According to r²SCAN+D3(BJ), monoclinic In₂GaTeSe₂ (Cm) (-1% uniaxial deformation along [100]) has a calculated band-gap energy of 0.83 eV.

According to MACE-MPA-0 (machine-learned potential), Zr3Co2NiSi3 (P3m1) has a volume of 16.8 Å³ per atom.

At the r2SCAN meta-GGA level, monoclinic La₂TaNbO₈ (C2) (-0.8% (100) biaxial strain) (remark: doubtful) shows a harmonic mean of the directional hole effective masses of 2.075 m0.

At the MS0 level, tetragonal UMn₂Sn₂ (I4/mmm) (remark: not the ground state) shows a calculated band-gap energy of 0.00 eV.

According to TASK, orthorhombic Ag₂CdSnS₂Se₂ (Aem2) has a calculated band-gap energy of 0.00 eV.

At the TASK level, monoclinic oxygen (C2/m) (P = 1.5 GPa) (remark: doubtful) shows a CBM effective mass of 1.78 m0.

At the HSE06 hybrid DFT level, FePtNi3 (Imm2) (remark: doubtful: it includes the strain energy of another functional's geometry) shows a formation enthalpy of -0.21 eV atom⁻¹.

At the rev-vdW-DF2 level, monoclinic MnC₂N₂S₂ (C2/m) (spiral order, spins rotating in 120° steps) shows a total magnetic moment per atom of 0.00 μB per atom.